Computed values

monoclinic hafnia [P21/c], S replacing O adjacent to S replacing O, charge +1, spin 1/2, on the O site with 3 Hf at a mean 2.08 Å and the O site with 3 Hf at a mean 2.08 Å, about C1 symmetry, nucleus: S with 3 Hf at 2.42 to 2.60 Å, 1 S at 2.54 Å and 4 O at 2.60 to 2.78 Å, part of the defect and with the most spin / PBEsol on HSE06 geometries (remark: this charge is never the stable one) / quadrupole coupling eQVzz/h of ³³S: -22.2 MHz / net spin on the atom (in its Voronoi cell): 0.425 electrons